Computed values

| Formula | Space group | Case | Functional | Remark | Result |
|---|---|---|---|---|---|
| Zn2Cd2S3Se | #25 | - | PET-OMat-S (machine-learned potential) | - | energy of formation -0.7 eV/atom |
| Ni4ZnAl | #12 | - | PET-OMat-S (machine-learned potential) | without LO-TO splitting | top optical phonon 330 cm-1 |
| MnPt5 | #65 | - | GGA-PBEsol | - | bulk modulus 257 GPa |
| In3Al2NP4 | #8 | neutral V_In (next to 4 P), 30-atom cell | r2SCANh | doubtful | calculated widest gap near the Fermi level 0.692 eV; calculated gap between filled and empty levels 0.692 eV |
| MgCd2Zn2Se5 | R3m | - | HSE03 | - | calculated smallest direct gap 1.665 eV; hole mass (harmonic mean over directions) 0.395 m_e |
| TiPt5P | P4/mmm | Cl substituting for P, 1 in 4 | PBEsol+DMFT | - | largest lasting moment of a d shell in the paramagnet 0.098 μB; largest instantaneous moment of a d shell 1.556 μB |
| Ta5Rh | #123 | (110) face, 6.9 Å film | HSE | doubtful: it includes the strain energy of another functional's geometry | surface energy 2.8 J/m2 |
| Ru3Ir2NiAl2 | - | (110) slab, about 8 Å thick (on the ordered crystal's own axes), with Ga for the outermost Al | HSE03 | - | density of states within about 0.2 eV of the Fermi level 0.824 states/eV per atom |